First-principles data

formula & case & theory & remark & result \\
\hline
the reaction COOH* → CO2* + H* on Mo(110) precovered with 10.7 O per nm² & 1.12 nm² cell & rev-vdW-DF2 & this method missed its lab check on clean surfaces' barriers; the layer rearranges into a lower form than its reference; the layer has a lower arrangement that the search missed; the barrier may be far too high, as the path may not begin at the reactant's lowest pose; the layer rearranges into a higher form than its reference, and a lower one may exist & reverse activation barrier from the separately adsorbed products 1.20 eV \\
the reaction NH2* → NH* + H* on Rh(111) precovered with 7.9 NH per nm² & 1.01 nm² cell & optB88-vdW//rev-vdW-DF2 & the same calculation in rev-vdW-DF2 missed its lab check on clean surfaces' barriers; the barrier may be too high, as the path starts above the reactants' lowest state & reverse activation barrier from the separately adsorbed products 0.84 eV; transition-state energy relative to that on the clean surface, both referenced to the gas phase 1.59 eV \\
the reaction SiH2Cl2* → SiHCl2* + H* on Si-terminated C54-TiSi2(111) precovered with 10.3 Cl per nm² & 1.36 nm² cell & r2SCAN+rVV10//rev-vdW-DF2 & the same calculation in rev-vdW-DF2 missed its lab check on clean surfaces' barriers; the surface itself rearranges; the layer rearranges into a higher form than its reference, and a lower one may exist; an adsorbed state may be short-lived; the layer rearranges into a lower form than its reference; the layer has a lower arrangement that the search missed; counts from the reactant's rearranged layer; the top may be too high, as its layer is in a higher form than the reactant's; may include a further rebuilding of the surface & reverse activation barrier from the separately adsorbed products 1.83 eV \\
reaction CCHC* → CHC* + C* on Ru(0001) precovered with 3.9 CN per nm² & 1.02 nm² surface supercell & rev-vdW-DF2 & this method missed its lab check on clean surfaces' barriers & reverse activation barrier from the separately adsorbed products 0.91 eV; transition-state energy relative to that on the clean surface, both referenced to the gas phase 0.73 eV \\